Calculated properties

Q: What does PBEsol give for the coincidence interface of NiAl(110) with Ru(0001) (8:15 interface supercell, azimuthal rotation 30°, misfit strain of -0.2% and -2.2% taken up by Ru) (remark: not checked against measurements; an idealized interface)?
A: The work of separation for cleavage within the NiAl, with its interfacial layer left attached is 3.66 J/m^2.

Task: estimate the PBEsol result for N in an interstitial position in tetragonal Ta₂Si (I4/mcm) (remark: not checked against measurements).
Answer: formation energy relative to the most stable N site in the extreme Ta-rich limit, where a native defect has zero formation energy 0.49 eV, formation energy relative to the most stable N site in the extreme Si-rich limit, where a native defect has zero formation energy 0.00 eV and formation energy above that of the most favorable N site, for chemical potentials at the middle of their allowed range 0.00 eV

Q: What does r²SCAN give for an O atom (bonded to 1 In, 1 Ga and 2 Zn at 1.95 to 2.15 Å) in a-In–Ga–Zn–O with cation ratio In:Ga:Zn = 1:2:1 (no defects, quench #3) (remark: such values missed their lab check; a learned potential made the glass)?
A: The ¹⁷O NMR quadrupolar coupling parameter C_Q is 2.32 MHz and the EFG tensor asymmetry is 0.31.

Q: What does transition-state theory on ωB97M-V//r2SCAN+rVV10 give for the reaction O-[C3H9Si]* + Hf(NMe2)4 → O-Hf(NMe2)3* + [C3H9Si]NMe2 (Hf(NMe2)4 = tetrakis(dimethylamido)hafnium) at a full inhibitor layer of (dimethylamino)trimethylsilane (bound by SiMe3(NMe2) + H* → SiC3H9* + C2H7N; 0.7 per nm²) on methylated amorphous SiO₂ as a model for SiOCH, with 2.8 Si–CH₃ nm⁻² and 1.4 OH nm⁻² (surface cell area 1.45 nm², p = 10 Pa) (remark: not checked against measurements; an unconfirmed saddle; one patch of a glass that a learned potential made; the slab may have a lower form; with estimated vibrations)?
A: The log10 of the rate constant from the adsorbed state in s⁻¹ at 250 °C is -3.0.

Task: estimate the r2SCAN+rVV10 on r2SCAN geometries result for an extra Cu atom in amorphous Y2O3 (mean over cells' lowest sites) (remark: not checked against measurements; a learned potential made the glass; charge or spin leaves the guest in some cells).
Answer: transition level (+/−) above E_v 3.33 eV

Q: What does HSE06-D3(BJ)//r2SCAN+rVV10 with a ωB97M-V cluster correction give for the reaction SiH3* + H* → SiH2* + H2(g) (elimination from an adsorbed fragment; the group's H leaves with the other site's H) at two bonded surface atoms (Si-SiH3 and Si-H) on otherwise H-covered Si(110) (1.25 nm² cell) (remark: not checked against measurements)?
A: The activation energy E_a is 3.04 eV.

Task: estimate the ωB97X-D3(BJ) result for gaseous SiH2ClCH2CH3.
Answer: μ 1.96 D

Q: What does r²SCAN give for a N interstitial in α-GaN (charge -1, atom: N with 1 N at 1.45 Å and 3 Ga at 1.84 to 2.27 Å, part of the defect)?
A: The QTAIM atomic charge of N in the ground state is -1.14 e and the defect-induced change in the Bader charge on nitrogen is 0.47 e.

Task: estimate the RPBE//rev-vdW-DF2 result for cyclo[C(O)CH₂CH₂CHCHCH₂CH₂CH]_ad + O_ad → cyclo[C(O)CH₂CHCHCHCH₂CH₂CH]_ad + OH_ad on the (111) surface of Cu (remark: not checked against measurements).
Answer: Δ_rE for separately adsorbed species 0.22 eV

Task: estimate the r2SCAN+rVV10 result for polar orthorhombic (Pca21) HfO₂ with Ca on 3.12% of the cation sites and Nb on 6.25% of the cation sites (σ = 0, single SQS configuration, Hf₂₉Nb₂CaO₆₄) (remark: not checked against measurements).
Answer: unit-cell edge length a 5.234 Å, b-axis lattice parameter 5.017 Å and c-axis length 5.046 Å

Task: estimate the rev-vdW-DF2 result for the band of the O-H stretch of hydrogen-bonded OH bonded to two Ga (the 2nd highest in wavenumber of 4 such; 2 modes per cell) on hydroxyl-terminated beta-Ga₂O₃(010) with 5.8 terminal and 5.8 bridged OH per nm² (in-plane cell area of 1.4 nm²).
Answer: average bond length for the stretching mode 1.004 Å

Q: What does rev-vdW-DF2//r2SCAN+rVV10 give for the reaction B2H6(g) → BH3* + BH3(g) (dissociative adsorption) at two bonded surface atoms (bare Ge and bare Ge) on otherwise hydrogen-covered germanium (110) surface (A = 1.36 nm² per surface cell) (remark: not checked against measurements)?
A: The adsorption energy before reaction (negative if bound) is -0.25 eV, the energy of the separated products relative to the separated reactants is 1.07 eV and the E_rxn at the most stable site found (separated products vs. separated reactants) is 1.17 eV.

Q: What does B3LYP-D4/C-PCM give for the second intermediate in the aqueous cleavage of the Si-N bond of SiF3-NHSiH3 (a cluster model of silicon nitride) by HF2⁻ (no further explicit waters, etchant at 1 mol/L, associative path; at this point: adduct)?
A: The distance between the central Si and the leaving N is 1.984 Å.

Q: What does scalar-relativistic MP2 give for the Ge–Y pair (neutral atoms, isolated) (lowest state found, impact parameter b = 0, vs. E_cm) (remark: not checked against measurements)?
A: The distance of closest approach r_0 at E = 1 eV is 1.950 Å, the distance of closest approach r_0 at E = 3 eV is 1.838 Å, the distance of closest approach r_0 at E = 30 eV is 1.384 Å, the distance of closest approach r_0 at E = 100 eV is 1.096 Å, the distance of closest approach r_0 at E = 300 eV is 0.840 Å and the distance of closest approach r_0 at E = 1000 eV is 0.614 Å.

Task: estimate the PBE0-D3(BJ) on r2SCAN+rVV10 geometries result for the reaction Si-C + HF → Si-F + H-C of one molecule with one Si-C bond in amorphous hydrogenated silicon carbonitride (a-SiCN:H) containing 39 at.% hydrogen (Si₃₆N₂₂C₂₈H₅₄ model) (one representative bond, r = 1.85 Å, attacked atom Si (neighbors H ×1, N ×1, C ×2), leaving atom C (neighbors H ×1, Si ×3, angles to the bond 106°/110°/116°)) (remark: the glass is a bond-switching model).
Answer: computed E_g(Γ) before the molecule arrives 5.67 eV, computed HOMO–LUMO gap of the reactant-complex cell at Γ 5.69 eV, computed Γ-point band gap of the cell at the transition state 5.62 eV and computed cell bandgap at the Γ point after the reaction 5.68 eV

Q: What does PBEsol give for orthorhombic Ca₂Pd₂Cd (Immm) (structure optimized with r2SCAN, axes chosen so that c > b > a)?
A: The ballistic conductance per unit area across the (111) plane is 0.575 ×10¹⁵ S/m².